Computed values

crystal; system; method; remark; atom-averaged electrostatic potential of layer 2 minus that of layer 1 (counting from the bottom) [mV]; atom-averaged electrostatic potential of layer 3 minus that of layer 2 (counting from the bottom) [mV]; atom-averaged electrostatic potential of layer 4 minus that of layer 3 (counting from the bottom) [mV]; atom-averaged electrostatic potential of layer 5 minus that of layer 4 (counting from the bottom) [mV]; atom-averaged electrostatic potential of layer 6 minus that of layer 5 (counting from the bottom) [mV]
AbA–BcB–CaC–BcB–AbA–BcB-stacked 6-layer WSe2 slab; bottom-up stacking notation, uppercase anions; HSE06 on r²SCAN+rVV10 geometries; not checked against measurements; -38.3; -45.2; 45.2; 45.4; -52.1